We ran SevenNet-l3i5 (machine-learned potential) on La5P4Sb (#166) and found that its bulk modulus K is 71 GPa.